At the r2SCAN level, IrPdSb in P2_1/m, #11 shows a calculated E_gap of 0.0 eV.
At the r2SCAN shifted to the HSE06 gap + spin-orbit coupling level, Sr8Bi5Cl in I-4, #82 shows a RI at 589 nm (polarization ⊥ c) of 3.53 and a nc(589 nm) of 3.57.
According to r2SCAN+rVV10 shifted to the HSE06 gap, Mg3Te2Se in Cc, #9 has a direct optical absorption onset E_onset at 1 μm⁻¹ of 3.29 eV, a calculated onset energy in excess of the band gap Eg of 0.09 eV, a direct optical absorption onset E_onset at 10 μm⁻¹ of 4.26 eV, a direct optical absorption coefficient α at λ = 589 nm of 0.00 per μm and an ideal solar cell efficiency η (thickness L = 0.5 μm, direct absorption) of 2.3 %.
At the r2SCAN level, 19H-SiC in P3m1, #156 shows a ∂Eg/∂p of 0.7 meV/GPa, a calculated slope of Eg versus the natural logarithm of volume of -0.17 eV, a calculated derivative of the smallest direct gap with respect to ln V of -0.42 eV and a bulk modulus of 228 GPa. Experiment gives SiC (3C, F-43m) a pressure slope of the gap of -3.4 meV/GPa (from re-analysis of measured pressure data). Experiment gives SiC (phase not stated) a bulk modulus of 213 GPa (ceramic of density 3.12 g/cm3).
According to r2SCAN, SrY in P4/nmm, #129 has an average net Bader charge per Sr atom of 0.73 e.
At the r2SCAN+U level, Ni5FeO4(BO3)2 in Pmc2_1, #26 shows an electron effective mass along the a axis of 0.75 m_e and an electron effective mass along [001] of 5.7 m_e.
At the r2SCAN+U level, ScCrTaO6 in P4_2nm, #102 shows a density of 6.26 g/cc.
According to r2SCAN, La3Pd2Ge4 in C2/m, #12 has a B0 of 85 GPa.
At the r2SCAN+U shifted to the HSE06 gap level, ZnMnGe2O6 in P2_1/c, #14 shows a direct optical absorption onset E_onset at 1 μm⁻¹ of 3.67 eV, a calculated onset energy in excess of the band gap Eg of 0.93 eV, a direct optical absorption onset E_onset at 10 μm⁻¹ of 5.08 eV, a direct optical absorption coefficient α at λ = 589 nm of 0.00 per μm and an ideal solar cell efficiency η (thickness L = 0.5 μm, direct absorption) of 1.4 %.
According to HSE06, KAlPo2 in I4/mcm, #140 has a calculated E_gap of 1.9 eV.
At the r2SCAN level, YAg2Al2 in I4/mmm, #139 (remark: metallic, and in good metals electrons carry most of the heat) shows a B/G ratio of 2.84, a longitudinal sound velocity of 4.64 km/s, a shear wave velocity of 2.27 km/s, an average acoustic velocity of 2.55 km/s, a Debye temperature θD of 280 K and a glass limit of κ_lat of 0.69 W m⁻¹ K⁻¹.
At the r2SCAN level, CaAu7 in Fm-3m, #225 shows a principal component of the electric field gradient at the calcium site of 0.00 ×10²¹ V/m².
At the r2SCAN level, kagome FeSn shows a n(Fe 3d) per atom summed over filled states of 6.8, an occupied Fe 3d band center relative to the Fermi level of -2.79 eV, a n(Sn 5s) per atom summed over filled states of 1.5, an occupied Sn 5s band center relative to the Fermi level of -7.93 eV, a n(Sn 5p) per atom summed over filled states of 2.8 and an occupied Sn 5p band center relative to the Fermi level of -3.63 eV.
According to r2SCAN, BaIrF6 in R-3m, #166 has an iridium site moment of 0.51 μ_B.
According to r2SCAN, BaRhAgSn2 in I-4m2, #119 has a n(Sn 5s) per atom summed over filled states of 1.6, an occupied Sn 5s band center relative to the Fermi level of -7.53 eV, a n(Sn 5p) per atom summed over filled states of 3.1 and an occupied Sn 5p band center relative to the Fermi level of -2.55 eV.
According to r2SCAN+rVV10, Cu2SnTe3 in Imm2, #44 has a Fermi-level DOS including spin-orbit effects of 0.07 per eV per atom.